First-principles data

Calculations on AuIn (space group Cmmm) with DFT (PBEsol) yield a DOS near EF (about ±0.2 eV) of 0.367 states/eV per atom.

With DFT (PBE), we obtain for BaNi2P2 (space group I4/mmm) (-2% isotropic strain within the (001) plane) a DOS near EF (about ±0.2 eV) of 0.760 states/eV per atom, an elastic strain energy of 5.333 meV per atom and an average in-plane stress (tensile positive) of -1.929 GPa.